## NbC in F-43m, Sb substituting for Nb, 1 in 16
PBE results
substitution energy: 3.35 eV

## zinc-blende gallium(III) antimonide in F-43m, cubic, (110) facet, 6.6 Å film
revPBE results
electron affinity: 4.35 eV
experimental value: electron affinity 4.06 eV (single crystal, (110) face, photoelectric threshold minus gap)